Q: What does DFT (PBEsol) give for Hg<sub>5</sub>Se<sub>4</sub>Te (I-4m2) (uniaxial strain ε = +1% along [001])?
A: The lowest optical phonon at the zone centre (negative if imaginary) is 15.24 cm⁻¹.

Q: What does DFT (r2SCAN) give for In4O4TeSe (Cmmm)?
A: The density of states within about 0.2 eV of the Fermi level is 0.199 states/eV per atom.

Task: estimate the WC result for YPt2Si2 (P4/nmm).
Answer: density of states within about 0.2 eV of the Fermi level 0.491 states/eV per atom

Q: What does DFT (PBEsol) give for NiFeO<sub>2</sub> (C2/m) (uniaxial strain ε = -0.5% along [010])?
A: The lattice constant a is 5.355 Å, the lattice constant b is 2.827 Å, the lattice constant c is 4.997 Å, the density is 6.715 g/cm³, the mean distance to the nearest neighbour is 2.061 Å and the shortest distance from O to its first shell of neighbours is 2.054 Å.

Task: estimate the SevenNet-l3i5 (machine-learned potential) result for Ga<sub>3</sub>P<sub>2</sub>As (I-4m2).
Answer: formation energy -0.39 eV per atom

As measured, MgO (NaCl type, Fm-3m) has a formation enthalpy of -601.7 kJ/mol (298 K).
Q: What does PBE+D3(BJ) give for h-magnesium oxide?
A: The formation energy is -2.65 eV per atom.

Task: estimate the DFT (PBE) result for B<sub>5</sub>N<sub>2</sub>As<sub>3</sub> (Imm2).
Answer: density 4.908 g/cm³, mean distance to the nearest neighbour 1.760 Å, lattice constant a 3.095 Å, lattice constant b 15.29 Å, lattice constant c 4.387 Å and mean distance from the As site to its 4 nearest neighbours 2.048 Å

Task: estimate the SevenNet-0 (machine-learned potential) result for CoY<sub>2</sub>BaO<sub>5</sub> (Immm).
Answer: bulk modulus 114 GPa

Task: estimate the MACE-MPA-0 (machine-learned potential) result for MgZn5O6 (Cm).
Answer: volume 12.4 Å³ per atom

Task: estimate the hybrid DFT (HSE06) result for CaTa2O6 (Fm-3m).
Answer: calculated smallest direct gap 3.464 eV

Task: estimate the DFT (PBEsol) result for NiAgCo<sub>6</sub> (P-6m2).
Answer: density of states within about 0.2 eV of the Fermi level 0.821 states/eV per atom, spin polarisation near the Fermi level -64.46 % and largest spin moment on one atom 1.709 μB

Q: What does Stillinger-Weber (force field) give for CdHg3SeTe3 (Pmm2)?
A: The shear modulus (Hill average) is 16.98 GPa, the Young's modulus (Hill average) is 45.20 GPa, the Poisson's ratio (Hill average) is 0.331, the longitudinal speed of sound in a polycrystal is 2.979 km/s, the transverse speed of sound in a polycrystal is 1.497 km/s and the elastic Debye temperature is 157.1 K.

Q: What does DFT (PBEsol) give for HfTaN (Pm) (Pm order with 42% unlike pairs)?
A: The density of states within about 0.4 eV of the Fermi level is 0.372 states/eV per atom and the energy relative to the Pm order with 50% unlike pairs is 2.296 meV/atom.

As measured, TiO2 (I41/amd) has a smallest direct gap of 3.5 eV (anatase).
Q: What does GW (G0W0 from PBEsol) give for anatase TiO2 (I41/amd)?
A: The calculated smallest direct gap is 3.952 eV.

Task: estimate the vdW-DF-C09 result for Mn2CoAgSb2 (R3m) (-1% uniaxial strain along [11-20]).
Answer: density of states within about 0.2 eV of the Fermi level 0.340 states/eV per atom, spin polarisation near the Fermi level 74.42 % and largest spin moment on one atom 4.045 μB

Q: What does DFT (PBE) give for Co<sub>7</sub>Rb<sub>4</sub>Ge<sub>2</sub> (R-3m)?
A: The formation energy is 0.56 eV per atom.

Task: estimate the PBE+D3(BJ) result for MoWS<sub>4</sub> (P-6m2) ((0001) in-plane biaxial strain of +1.5%).
Answer: volume 17.8 Å³ per atom

Task: estimate the LAK result for a free-standing 2D crystal of gallium(II) sulfide.
Answer: formation energy -0.84 eV per atom

Task: estimate the DFT (r2SCAN) result for Pb<sub>4</sub>S<sub>2</sub>SeTe (Pmm2) (under 4 GPa pressure) (remark: doubtful: the k-points may have missed a band edge, or a crossing of bands).
Answer: calculated smallest direct gap 0.578 eV

Task: estimate the MACE-MPA-0 (machine-learned potential) result for La2TaPO8 (Cm).
Answer: volume 12.6 Å³ per atom

Q: What does DFT (PBE) give for SnZrSr<sub>2</sub>O<sub>6</sub> (P4/m) ((110) in-plane biaxial strain of +1%)?
A: The hole mass (harmonic mean over directions) is 1.189 m_e.

Q: What does PET-OMAD-S (machine-learned potential) give for a sheet of GeSe (on the lattice of GeS) (remark: without LO-TO splitting)?
A: The highest zone-center phonon frequency is 211 cm⁻¹.

Q: What does r²SCAN+D3(BJ) give for Sc4O3S3 (P2/m) (at 4 GPa)?
A: The volume is 14.9 Å³ per atom.

Task: estimate the hybrid DFT (HSE06) result for ZrHf2TiS8 (C222).
Answer: calculated smallest direct gap 0.909 eV